At the PBEsol level, InGaAl4P2Sb4 (space group Cm) shows a mh* (harmonic average over directions) of 0.159 m_e, a Voigt–Reuss–Hill shear modulus of 31.97 GPa, a Hill Young's modulus EH of 81.33 GPa, a maximum zone-centre phonon frequency ω_max of the modelled cell of 423.3 cm⁻¹, a formation energy referenced to the Imm2 phases of GaAl2PSb2 and InAl2PSb2 of 0.758 meV/atom and a Poisson's ratio (Voigt–Reuss–Hill average) of 0.272.
At the SG4 level, Li2SrSe2 (space group P-3m1, #164) shows a mh* (harmonic average over directions) of 0.497 m_e, a Voigt–Reuss–Hill shear modulus of 26.82 GPa, a Hill Young's modulus EH of 65.44 GPa, an elastic constant C11 of 71.44 GPa and an elastic constant C12 of 18.79 GPa.
At the r²SCAN level, Cs2K2Zn4SbP3 (space group Cm, #8) shows a mh* (harmonic average over directions) of 0.193 m_e and a formation energy referenced to the P-3m1 phases of CsKZn2Sb2 and CsKZn2P2 of 28.20 meV/atom.
According to LDA, Sc3Ga4AlAs8 (space group Pm, #6) (remark: doubtful) has a mh* (harmonic average over directions) of 0.201 m_e.
At the PBEsol level, SrSbO3 (space group R3, #146) (remark: doubtful) shows a mh* (harmonic average over directions) of 4.938 m_e.
According to PBEsol, PbCd3S4 (space group Cm) has a mh* (harmonic average over directions) of 0.767 m_e.
At the r²SCAN level, BiAlTe3 (space group P21/m, #11) shows a mh* (harmonic average over directions) of 0.636 m_e.
At the PBEsol level, YCuSnS3 (space group Ama2, #40) shows a mh* (harmonic average over directions) of 0.655 m_e and a median energy of optical excitations of 3.806 eV.
At the r2SCAN+SOC level, Na2LiNb3Rh3In3 (space group Imm2, #44) (remark: doubtful) shows a mh* (harmonic average over directions) of 0.360 m_e.
According to r²SCAN, Sr2ZnNAs (space group P21/m) has a mh* (harmonic average over directions) of 0.249 m_e.
According to PBEsol, KRb3Cu2Au2Cl4Br8 (space group P-4m2, #115) has a mh* (harmonic average over directions) of 0.214 m_e.
According to PBEsol+D3, Mg3ZnCd2Se3Te3 (space group Cm, #8) has a mh* (harmonic average over directions) of 0.261 m_e and a formation energy referenced to the R3m phases of MgCdSeTe and MgZnSeTe of -1.624 meV/atom.
According to r²SCAN, Sr4PbSe5 (space group I4/m, #87) has a mh* (harmonic average over directions) of 0.408 m_e.
At the PBEsol level, Cd4ZnSe5 (space group R3m) shows a mh* (harmonic average over directions) of 0.151 m_e, a Voigt–Reuss–Hill shear modulus of 16.84 GPa, a Hill Young's modulus EH of 45.73 GPa, an elastic constant C11 of 79.17 GPa and an elastic constant C12 of 40.98 GPa.
According to r²SCAN, Na2Li2PbSb2 (space group R-3m) has a mh* (harmonic average over directions) of 0.465 m_e.
According to mBEEF, Ag4Si2SeSTe4 (space group Cm, #8) has a mh* (harmonic average over directions) of 0.709 m_e.